Compound & Symmetry & Method & Result & measured \\
\hline
Mn₂SnO₄ & Cmmm & r2SCAN+U & maximum local magnetic moment 4.31 μ_B; saturation magnetisation μ_0M_s 0.00 T; min(E_non-FM) − EFM -42 meV per magnetic atom & Mn2SnO4 (spinel, Fd-3m): saturation moment per atom = 0.05 μB (0 K) \\
SrAc₂S₄ & I4̄2d & r2SCAN & magnetic moment per atom 0.00 μB/atom & - \\